First-principles data

PBEsol predicts that AlTi$_4$C$_2$P (space group P$\bar{6}$m2) has a total magnetic moment per atom of 0.00 Bohr magnetons per atom.

r2SCAN+rVV10 predicts that RbSiH3 (space group P21/m) has a computed minimum direct band gap of 2.43 eV.